Calculated properties

Q: What does r²SCAN give for PbAgPr (P63mc)?
A: The electron occupation of the 6p subshell per lead atom is 3.2 and the centre of gravity of the occupied Pb 6p states with respect to the Fermi energy is -2.19 eV.

Q: What does r²SCAN give for Bi2GaNi7As2 (I4/mmm)?
A: The electron occupation of the 6s subshell per bismuth atom is 1.8, the centre of gravity of the occupied Bi 6s states with respect to the Fermi energy is -11.19 eV, the electron occupation of the 6p subshell per bismuth atom is 3.2, the centre of gravity of the occupied Bi 6p states with respect to the Fermi energy is -3.52 eV, the electron occupation of the 4s subshell per arsenic atom is 1.7 and the centre of gravity of the occupied As 4s states with respect to the Fermi energy is -11.51 eV.

Q: What does r²SCAN give for Al3Cu2NiTi2Hf (Amm2)?
A: The electron occupation of the 5d subshell per hafnium atom is 3.2, the centre of gravity of the occupied Hf 5d states with respect to the Fermi energy is -2.27 eV, the electron occupation of the 3d subshell per titanium atom is 2.9, the centre of gravity of the occupied Ti 3d states with respect to the Fermi energy is -1.56 eV, the electron occupation of the 3d subshell per nickel atom is 8.9 and the centre of gravity of the occupied Ni 3d states with respect to the Fermi energy is -2.57 eV.

Task: estimate the r²SCAN result for Al8Pt3Sc3 (C2/m).
Answer: electron occupation of the 3d subshell per scandium atom 1.9, centre of gravity of the occupied Sc 3d states with respect to the Fermi energy -2.11 eV, electron occupation of the 5d subshell per platinum atom 9.0, centre of gravity of the occupied Pt 5d states with respect to the Fermi energy -4.33 eV, electron occupation of the 3p subshell per aluminum atom 2.3 and centre of gravity of the occupied Al 3p states with respect to the Fermi energy -3.76 eV

Q: What does r²SCAN give for PaHoN2Se (I4mm)?
A: The electron occupation of the 5d subshell per holmium atom is 1.6, the barycentre of the filled part of the Ho 5d band referenced to the valence band edge Ev is -2.63 eV, the electron occupation of the 6d subshell per protactinium atom is 2.2, the barycentre of the filled part of the Pa 6d band referenced to the valence band edge Ev is -3.49 eV, the electron occupation of the 5f subshell per protactinium atom is 1.6 and the barycentre of the filled part of the Pa 5f band referenced to the valence band edge Ev is -1.64 eV.

Task: estimate the r²SCAN result for LaYAl6 (R3m).
Answer: electron occupation of the 3p subshell per aluminum atom 2.1 and centre of gravity of the occupied Al 3p states with respect to the Fermi energy -2.99 eV

Q: What does r²SCAN give for UCs2Te3O12 (R-3m)?
A: The electron occupation of the 5p subshell per cesium atom is 6.0, the centre of gravity of the occupied Cs 5p states with respect to the Fermi energy is -8.51 eV, the electron occupation of the 6d subshell per uranium atom is 1.5, the centre of gravity of the occupied U 6d states with respect to the Fermi energy is -5.47 eV, the electron occupation of the 5f subshell per uranium atom is 2.6 and the centre of gravity of the occupied U 5f states with respect to the Fermi energy is -2.36 eV.

Q: What does r²SCAN give for PtIr2CoLa6 (R3)?
A: The electron occupation of the 5d subshell per lanthanum atom is 2.1, the centre of gravity of the occupied La 5d states with respect to the Fermi energy is -2.21 eV, the electron occupation of the 4f subshell per lanthanum atom is 0.2, the centre of gravity of the occupied La 4f states with respect to the Fermi energy is -2.04 eV, the electron occupation of the 3d subshell per cobalt atom is 8.0 and the centre of gravity of the occupied Co 3d states with respect to the Fermi energy is -1.43 eV.

Task: estimate the r2SCAN+U result for Ta2CrO5N (Cm).
Answer: electron occupation of the 2p subshell per nitrogen atom 4.1 and barycentre of the filled part of the N 2p band referenced to the valence band edge Ev -2.18 eV

Q: What does r2SCAN+U give for URb2Br6 (P21/c)?
A: The electron occupation of the 4p subshell per rubidium atom is 6.0, the barycentre of the filled part of the Rb 4p band referenced to the valence band edge Ev is -9.83 eV, the electron occupation of the 6d subshell per uranium atom is 2.3, the electron occupation of the 5f subshell per uranium atom is 2.8, the barycentre of the filled part of the U 5f band referenced to the valence band edge Ev is -0.68 eV and the electron occupation of the 4p subshell per bromine atom is 5.4.

Task: estimate the r²SCAN result for Ag2YF6 (C2/m).
Answer: electron occupation of the 4d subshell per silver atom 9.6, barycentre of the filled part of the Ag 4d band referenced to the valence band edge Ev -1.55 eV, electron occupation of the 4d subshell per yttrium atom 0.9, barycentre of the filled part of the Y 4d band referenced to the valence band edge Ev -4.26 eV, electron occupation of the 2p subshell per fluorine atom 5.6 and barycentre of the filled part of the F 2p band referenced to the valence band edge Ev -3.56 eV

Q: What does r²SCAN give for EuH2SiO4 (I-42d)?
A: The electron occupation of the 5d subshell per europium atom is 0.7, the barycentre of the filled part of the Eu 5d band referenced to the valence band edge Ev is -7.14 eV, the electron occupation of the 4f subshell per europium atom is 7.0, the barycentre of the filled part of the Eu 4f band referenced to the valence band edge Ev is -0.09 eV, the electron occupation of the 1s subshell per hydrogen atom is 0.4 and the barycentre of the filled part of the H 1s band referenced to the valence band edge Ev is -11.03 eV.